Calculated properties

rubidium hexabromoantimonate(IV) (Fm-3m, No. 225) (r2SCAN-optimized geometry) was studied in LAK (remark: without dispersion, so weakly bound layers or chains may lie too far apart), where its product ρλ of resistivity and mean free path (constant mean free path) equals 64.9 ×10⁻¹⁶ Ω m². Within r2SCAN + SOC, LaIr3Ge2 (P6/mmm) (r2SCAN structure) is found to have a product ρλ of resistivity and mean free path (constant mean free path, along a) of 40.3 ×10⁻¹⁶ Ω m², a product ρλ of resistivity and mean free path (constant mean free path, along c) of 9.11 ×10⁻¹⁶ Ω m² and a product ρλ of resistivity and mean free path (constant mean free path, from the conductivity's mean over directions) of 18.8 ×10⁻¹⁶ Ω m². Within r2SCAN + SOC, the Ca-Pd-Al compound CaPd2Al3 (P6/mmm, No. 191) (r2SCAN-optimized geometry) is found to have a product ρλ of resistivity and mean free path (constant mean free path, along a) of 22.5 ×10⁻¹⁶ Ω m², a product ρλ of resistivity and mean free path (constant mean free path, along c) of 12.9 ×10⁻¹⁶ Ω m² and a product ρλ of resistivity and mean free path (constant mean free path, from the conductivity's mean over directions) of 18.0 ×10⁻¹⁶ Ω m². ScRhGe (scandium rhodium germanide) (P-62m, No. 189) (r2SCAN-optimized geometry) was studied in DFT (PBEsol), where its product ρλ of resistivity and mean free path (constant mean free path, along a) equals 66.4 ×10⁻¹⁶ Ω m², its product ρλ of resistivity and mean free path (constant mean free path, along c) equals 6.69 ×10⁻¹⁶ Ω m² and its product ρλ of resistivity and mean free path (constant mean free path, from the conductivity's mean over directions) equals 16.7 ×10⁻¹⁶ Ω m². Within DFT (PBEsol), the Pt-Cu-Al compound Pt2CuAl (P4/mmm, No. 123) (r2SCAN-optimized geometry) is found to have a product ρλ of resistivity and mean free path (constant mean free path, along a) of 25.0 ×10⁻¹⁶ Ω m², a product ρλ of resistivity and mean free path (constant mean free path, along c) of 16.4 ×10⁻¹⁶ Ω m² and a product ρλ of resistivity and mean free path (constant mean free path, from the conductivity's mean over directions) of 21.3 ×10⁻¹⁶ Ω m². Within r2SCAN meta-GGA, Ni3ZnB2 (nickel zinc boride) (C2/m, No. 12) (r²SCAN geometry, b < c < a setting) is found to have a product ρλ of resistivity and mean free path (constant mean free path, from the conductivity's mean over directions) of 14.5 ×10⁻¹⁶ Ω m². L12 Pt3Sc (r2SCAN-optimized geometry) was studied in LAK, where its product ρλ of resistivity and mean free path (constant mean free path) equals 10.2 ×10⁻¹⁶ Ω m². Within r2SCAN meta-GGA, palladium cobaltate delafossite (r2SCAN-optimized geometry) is found to have a product ρλ of resistivity and mean free path (constant mean free path, along a) of 15.5 ×10⁻¹⁶ Ω m², a product ρλ of resistivity and mean free path (constant mean free path, along c) of 4470 ×10⁻¹⁶ Ω m² and a product ρλ of resistivity and mean free path (constant mean free path, from the conductivity's mean over directions) of 23.3 ×10⁻¹⁶ Ω m². Within HSE06 hybrid DFT, CrB-type tantalum monoboride (remark: not checked against measurements) is found to have a product ρλ of resistivity and mean free path (constant mean free path, along a) of 19.4 ×10⁻¹⁶ Ω m², a product ρλ of resistivity and mean free path (constant mean free path, along b) of 13.2 ×10⁻¹⁶ Ω m², a product ρλ of resistivity and mean free path (constant mean free path, along c) of 13.0 ×10⁻¹⁶ Ω m² and a product ρλ of resistivity and mean free path (constant mean free path, averaged over directions) of 14.7 ×10⁻¹⁶ Ω m². the Zr-Rh-Sn compound ZrRhSn (P-62m, No. 189) (r2SCAN-optimized geometry) was studied in LAK, where its product ρλ of resistivity and mean free path (constant mean free path, along a) equals 260 ×10⁻¹⁶ Ω m², its product ρλ of resistivity and mean free path (constant mean free path, along c) equals 12.7 ×10⁻¹⁶ Ω m² and its product ρλ of resistivity and mean free path (constant mean free path, from the conductivity's mean over directions) equals 34.6 ×10⁻¹⁶ Ω m². Within r2SCAN + SOC, rock-salt zirconium monophosphide (remark: not checked against measurements) is found to have a product ρλ of resistivity and mean free path (constant mean free path) of 9.52 ×10⁻¹⁶ Ω m². C15 Be2Nb (r2SCAN-optimized geometry) was studied in DFT (PBEsol), where its product ρλ of resistivity and mean free path (constant mean free path) equals 18.3 ×10⁻¹⁶ Ω m². NbRuB (niobium ruthenium boride) (Pmma, No. 51) (r²SCAN geometry, b < c < a setting) was studied in r2SCAN meta-GGA, where its product ρλ of resistivity and mean free path (constant mean free path, along a) equals 23.0 ×10⁻¹⁶ Ω m², its product ρλ of resistivity and mean free path (constant mean free path, along b) equals 7.94 ×10⁻¹⁶ Ω m², its product ρλ of resistivity and mean free path (constant mean free path, along c) equals 34.7 ×10⁻¹⁶ Ω m² and its product ρλ of resistivity and mean free path (constant mean free path, from the conductivity's mean over directions) equals 15.1 ×10⁻¹⁶ Ω m². the Y-Ru-Ga compound YRuGa3 (Pm-3m, No. 221) (r2SCAN-optimized geometry) was studied in DFT (PBEsol), where its product ρλ of resistivity and mean free path (constant mean free path) equals 20.7 ×10⁻¹⁶ Ω m². CaRu2P2 (calcium ruthenium phosphide) (I4/mmm, No. 139) (r2SCAN-optimized geometry) was studied in DFT (PBEsol), where its product ρλ of resistivity and mean free path (constant mean free path, along a) equals 21.6 ×10⁻¹⁶ Ω m², its product ρλ of resistivity and mean free path (constant mean free path, along c) equals 14.1 ×10⁻¹⁶ Ω m² and its product ρλ of resistivity and mean free path (constant mean free path, from the conductivity's mean over directions) equals 18.4 ×10⁻¹⁶ Ω m². Within LAK, TiPdSi (titanium palladium silicide) (Pnma, No. 62) (r2SCAN-optimized geometry with lattice parameters b < a < c) is found to have a product ρλ of resistivity and mean free path (constant mean free path, along a) of 123 ×10⁻¹⁶ Ω m², a product ρλ of resistivity and mean free path (constant mean free path, along b) of 90.2 ×10⁻¹⁶ Ω m², a product ρλ of resistivity and mean free path (constant mean free path, along c) of 113 ×10⁻¹⁶ Ω m² and a product ρλ of resistivity and mean free path (constant mean free path, from the conductivity's mean over directions) of 107 ×10⁻¹⁶ Ω m².